Calculated properties

| formula | system | theory | remark | ΔE_pass relative to N₂ molecules, EF at mid-gap of a-InGaZnO₄ (negative = exothermic) [eV] | defect passivation energy using NH₃ precursor, 3/2 H₂ released, mid-gap Fermi level of amorphous InGaZnO₄ (negative = energy released) [eV] |
|---|---|---|---|---|---|
| oxygen vacancy with incorporated nitrogen near the interface of amorphous SiO₂ on amorphous InGaZnO₄, model 2 | 0.5 Å from interface 1 on the amorphous InGaZnO₄ side | HSE06 | one site in one model; includes a wider rearrangement of the stack; a lower structure may be missing; not checked against measurements | 3.02 | 4.13 |